First-principles data

NaTl3Te4 (I422) was studied in HSE06, where its energy of formation equals -0.4 eV/atom.
MoFeP₂ (P6₃/mmc) was studied in r2SCAN, where its shear modulus equals 132 GPa and its Young's modulus equals 322 GPa.
Cr₂O₃(SO₄)₂ (P1̄) was studied in r2SCAN+U, where its net moment equals 0.0 μB/atom.
GdPd6Pt2Bi (Amm2) was studied in r2SCAN, where its density equals 13.74 g/cm³, its energy above competing phases equals 28 meV/atom, its cohesive energy equals 4.70 eV/atom and its states at Fermi level equals 0.42 per eV per atom.
Within r2SCAN, V₂Al (I4/mmm) is found to have a largest atomic moment of 0.68 μB, a magnetisation of 0.00 T, a size of the spin polarisation at Fermi level of 0.0 % and a lead of parallel spins over the best other order of -2 meV per magnetic atom.
Within HSE06, Be4In5Ir3S16 (P-1) is found to have an energy of formation of -0.8 eV/atom.
Within r2SCAN+U, Fr₂LiCeF₆ (Fm3̄m) is found to have a theoretical band gap of 2.4 eV.
MgVH₄ (P4/mmm) was studied in r2SCAN, where its net moment equals 0.0 μB/atom.
Within r2SCAN, Li₃Ni₃NbO₈ (C2/m) is found to have a density of 4.86 g/cm³, an energy above competing phases of 74 meV/atom and a cohesive energy of 5.04 eV/atom.
Within r2SCAN+U, Ba₄Mn₃O₉ (P6̄m2) is found to have a theoretical least direct gap of 2.31 eV.
LiLuRhPt (F4̄3m) was studied in r2SCAN, where its theoretical band gap equals 0.0 eV.
Within r2SCAN+rVV10, Na₂TeI₆ (C2/m) is found to have a theoretical band gap of 2.0 eV.
LuCuOSe (P4/nmm) was studied in r2SCAN+rVV10, where its net moment equals 0.0 μB/atom.
Within r2SCAN, Na₂AgBiO₄ (P2/c) is found to have a density of 6.57 g/cm³, an energy above competing phases of -8 meV/atom and a cohesive energy of 3.54 eV/atom.
Within r2SCAN, 12442-type KCa₂Fe₄As₄F₂ is found to have a volume of 18 Å³/atom.
Ir₃TeBr₇ (P3m1) was studied in r2SCAN+rVV10, where its energy of formation equals -0.3 eV/atom.